DFT results

At the r2SCAN+rVV10 level, wurtzite-structure AlN containing 12.5 at.% gallium and 12.5 at.% lanthanum relative to total cations (stress-free, one quasi-random Al36Ga6La6N48 cell, lowest unconstrained path found for polarization reversal in 48 formula units) shows a volume per cation site at the transition state of 23.57 Å³, a transition-state c/a ratio of 1.618 and a theoretical band gap (at the transition state) of 2.49 eV.
At the PBE0-D4//rev-vdW-DF2 level, gaseous GaC7H10N in the saturated vapor over solid Ga2(C5H4N)2(Me)4 (C5H4N has SMILES [c-]1ccccn1) (molecular crystal, space group C2/c, 4 formula units per primitive cell, an ordered model of a disordered crystal) (remark: the same calculation in rev-vdW-DF2 missed its lab check on differences between like compounds; melting and decomposition are ignored; this method overstates metal-organics' vapor pressures, on average over tenfold) shows a mol. frac. at temp. where VP is 1 Torr of 7.1e-06.
According to PBEsol on HSE06 geometries, Be_{Ga}-Mn_{Ga} in hexagonal GaN (charge +1, spin 1, about Cs symmetry, nucleus: Ga with 4 N at 1.93 to 2.01 Å, 3.2 Å from the atom with the most spin, mean of 2 alike) has a CQ(⁶⁹Ga) of 20.9 MHz and a net unpaired spin inside the atomic Voronoi polyhedron of 0.010 electrons.
At the r²SCAN level, a near-interface Si vacancy in Si3N4/Si(111) (4.6 Å into the Si from interface 1, at a site bonded to 4 Si) (remark: one site in one model; a nearby site is lower; a lower state of another sort isn't counted; the same calculation in HSE06 missed its lab check) shows a (0/-1) charge transition level above the Si VBM of 0.58 eV.